Within DFT-r2SCAN, Ir5NbTi6 in Cmmm is found to have a DOS(E_F) of 0.49 per eV per atom.
Co3MnO8 in P63mc was studied in r2SCAN+U, where its calculated VBM–CBM gap equals 1.34 eV.
IrRuW2 in Pmma was studied in DFT-r2SCAN, where its W–Ru nearest-neighbor distance equals 2.73 Å and its W–Ir nearest-neighbor distance equals 2.75 Å.
AsNSr3 in Imma was studied in r2SCAN+rVV10, where its energy separation between the two highest valence bands equals 0.00 eV.
CaF6GaRb in Imma was studied in DFT-r2SCAN, where its zz component of the Rb electric-field-gradient tensor in its principal axis system equals 2.06 ×10²¹ V/m², its EFG asymmetry (Rb) equals 0.58, its Rb quadrupolar coupling constant C_Q (absolute value) equals 6.64 MHz, its position of the highest-frequency peak in the rubidium NQR spectrum equals 3.50 MHz, its zz component of the Ca electric-field-gradient tensor in its principal axis system equals -4.85 ×10²¹ V/m² and its EFG asymmetry (Ca) equals 0.96.
Within r2SCAN+rVV10, PtRhSe4 in C2/m is found to have a Bader partial charge averaged over Pt sites of 0.14 e, a Bader partial charge averaged over Rh sites of 0.31 e and a Bader partial charge averaged over Se sites of -0.11 e.
Sc6Zn5Ga in Cmmm was studied in DFT-r2SCAN, where its bulk modulus B equals 83 GPa.
Within r2SCAN shifted to the HSE06 gap, chlorothionite Cl2CuK2O4S is found to have a refractive index n along [100] at λ = 589 nm of 1.60, a refractive index n along [010] at λ = 589 nm of 1.55 and a refractive index n in the crystallographic c direction at λ = 589 nm of 1.67.